First-principles data

compound	space group	case	functional	remark	result
aluminum arsenide (AlAs)	-	He(i) diffusion, path: the lowest for long-range travel, charge 0	DFT (PBEsol)	not checked against measurements	migration energy barrier 0.66 eV; migration volume (positive if pressure raises the barrier) 2.7 Å^3; slope of migration energy vs. tensile biaxial strain in the (001) plane -12 meV/%; smallest signed change in migration barrier per unit tensile strain over all orientations, uniaxial stress along [110] -22 meV/%; highest change in migration barrier per unit tensile strain over all orientations, uniaxial stress along [110] 10 meV/%
Al,V-codoped polar orthorhombic HfO2 (Pca2₁) with 9.38% Al and 9.38% V on the cation sites	-	stress-free, one Hf26Al3V3O64 SQS, monodomain, 1 = long axis, 3 = polarization direction with fluorite as the nonpolar reference	DFT (LDA)	not checked against measurements	piezoelectric charge constant d31 -1.5 pm/V; piezoelectric charge constant d32 -5.5 pm/V; piezoelectric charge constant d15 -9.9 pm/V; piezoelectric charge constant d24 7.0 pm/V
m-HfO2(001) on a-SiO2	-	Hf atom (bonded to 5 O at 1.97 to 2.20 Å; 2.0 Å from the defect's centre; 1.8 Å into the monoclinic HfO2 from the interface) at an O vacancy (charge -2; 3.5 Å into the monoclinic HfO2 from the interface) in a stack	r²SCAN ΔSCF on HSE06 geometries	atoms' shifts narrowly missed their lab check; one small model of the interface; the frozen core made Hf's shifts 21% too large in test molecules	Hf 4f core-level shift (CLS) referenced to the mean binding energy within the m-HfO2 in the absence of the defect -2.51 eV
InAs (F-43m) with a substitutional nitrogen concentration of 1.1×10²¹ cm⁻³ (6.25% of the arsenic sublattice)	-	neutral dopants in a periodic supercell, lattice constants fixed at the undoped r2SCAN+rVV10 values, without SOC	LAK on r²SCAN geometries	not checked against measurements	CB group velocity divided by that of the pristine host, corrected for supercell folding and taken at the level one electron per impurity atom would reach 1.02; retained spectral weight (unfolded conduction band, at the level for 1 electron/dopant) 56 %; proportion of conduction-band wavefunction weight on N sites at E_F assuming one electron per dopant 7.7 %; projection of the pristine host conduction band onto the atom the dopant replaces, at the Fermi energy assuming one electron per dopant 3.2 %
clean monoclinic ZrO2(-111) surface	-	O atom (bonded to C, and to Zr of the surface; O-C 1.27 Å, O-surface Zr 2.22 Å) of intact adsorbed dicobalt hexacarbonyl tert-butylacetylene, adsorption density 0.75 nm⁻²	r²SCAN ΔSCF on r²SCAN+rVV10 geometries	its lab check passed, but had no case like this; at best metastable, as a reacted form is lower	O 1s binding energy (referenced to the vacuum level of the adsorbate-free surface, calibrated to one measured line) 536.22 eV; O 1s CLS relative to the substrate component 1.07 eV; O 1s CLS in the initial-state approximation, relative to the substrate peak 0.42 eV; final-state contribution to the O 1s core-level shift relative to the substrate peak 0.65 eV
Ga on Al's site near the interface of Al2O3 on Al0.25Ga0.75N(0001)	-	1.2 Å into the amorphous Al2O3 from interface 2, the N face, (000-1), of Al0.25Ga0.75N against Al2O3, at a site bonded to 1 N + 4 O	hybrid DFT (HSE06)	one site in one model; shallow levels aren't counted	equilibrium charge state with E_F = E_VBM of Al0.25Ga0.75N 1 e; most stable defect charge when the Fermi energy is at the bottom of the Al0.25Ga0.75N conduction band 0.00 e
the gas-phase ligand exchange HfF4 + SiH(CH3)3 → HfHF3 + SiF(CH3)3	-	-	ωB97X-D3(BJ)	-	distance between the newly bonded Hf and H atoms in the first product 1.85 Å; Mayer bond order between the newly bonded Hf and H atoms in the first product 0.97; q_Hf (Hirshfeld, product 1) 0.96 e; interatomic distance R(Si-F) of the newly created bond in the second product 1.62 Å; Mayer bond order of the second product's new silicon–fluorine bond 1.07; Hirshfeld atomic charge of Si in the second reaction product 0.45 e
Hf0.5Zr0.5O2 on Si(001) with an interfacial SiO2 layer	-	O atom (bonded to 3 Zr at 2.04 to 2.48 Å and 1 Hf at 2.07 Å; 0.2 Å from the defect's centre; 2.7 Å into the amorphous Hf0.5Zr0.5O2 from the SiO2/Hf0.5Zr0.5O2 interface nearest the channel's lower face) at an O vacancy (charge +2; 2.8 Å into the amorphous Hf0.5Zr0.5O2 from the SiO2/Hf0.5Zr0.5O2 interface nearest the channel's lower face) in a stack	PBEsol ΔSCF on HSE06 geometries	atoms' shifts narrowly missed their lab check; one small model of the interface; atoms move off their sites; the defect has rebonded away from its first site; a final state kept from drawing electrons into an empty level; includes this model's interface dipole	ΔBE of O 1s (reference: mean line inside the a-SiO2 on top of the channel, defect absent) -0.70 eV; initial-state part of the O 1s shift relative to the mean line inside the amorphous SiO2 on the channel's upper face without the defect 0.66 eV; final-state (screening) part of the O 1s shift relative to the mean line inside the amorphous SiO2 on the channel's upper face without the defect -1.36 eV
amorphous Ga-Zn oxide (Ga:Zn = 5:1)	-	Ga atom (bonded to 4 O at 1.84 to 1.90 Å), defect-free, quenched sample 5	HSE06 on r²SCAN geometries	such values missed their lab check; a learned potential made the glass	⁷¹Ga quadrupole coupling C_Q (eQV_zz/h) 21.6 MHz
boron nitride (BN)	F-43m	B(N) defect, net spin moment: 1 μB for charge -1, 0 μB for charge -2	HISS	such values missed their lab check	relaxation energy in charge state -1, from the equilibrium geometry of charge state -2 0.82 eV; electron–phonon coupling strength (Huang–Rhys factor) in charge state -1, from the geometry of charge state -2 6.4; effective vibrational energy ħΩ of the charge -1 state along the -1/-2 configuration coordinate 122 meV; relaxation energy in charge state -2, from the equilibrium geometry of charge state -1 0.85 eV; electron–phonon coupling strength (Huang–Rhys factor) in charge state -2, from the geometry of charge state -1 6.2; effective vibrational energy ħΩ of the charge -2 state along the -1/-2 configuration coordinate 133 meV
HfO2/SiO2 on Si(110)	-	Si dangling bond (backed by three Si, a centre of the Pb family) near the interface, 0.9 Å into the Si from interface 1, the upper (110) face of Si against SiO2, total charge 0, reaction: Si• + H2 → Si-H + H	r²SCAN+rVV10	one path at one site in one model; the same calculation in HSE06 missed its lab check	reaction energy from isolated reactants to isolated products 1.63 eV
a-In-Zn-O (cation ratio In:Zn = 5:1)	-	In atom (bonded to 5 O and 1 H; to 6 O without the defect; 1.90 Å from the defect) at interstitial H (charge -1; as H on metal; nearest metals Zn at 1.7 Å, In at 1.9 Å, In at 2.3 Å, In at 3.1 Å and In at 3.4 Å)	DFT (r2SCAN)	such values missed their lab check, which had only other elements; a learned potential made the glass; usually not the lowest form at this charge	indium-115 quadrupolar coupling C_Q 258 MHz; EFG tensor asymmetry 0.56